Simulation summary

HSE gives Ru at an interstitial site (Ru_i) in α-aluminium oxide (charge -1, spin 1/2, about C1 symmetry, nucleus: Ru with 4 O at 2.01 to 2.52 Å and 3 Al at 2.19 to 2.28 Å, part of the defect and with the most spin) (remark: transition-metal guests' couplings missed their lab check; this charge is never the stable one; the orbital term is left out, and may be large) a ¹⁰¹Ru HFC tensor eigenvalue with the smallest absolute value of -56.3 MHz, a principal component of the ruthenium-101 hyperfine interaction with the second-largest magnitude of -108 MHz, a largest-magnitude principal value of the ¹⁰¹Ru hyperfine tensor of -150 MHz and a core-polarization part of the isotropic ¹⁰¹Ru hyperfine coupling of 15.1 MHz.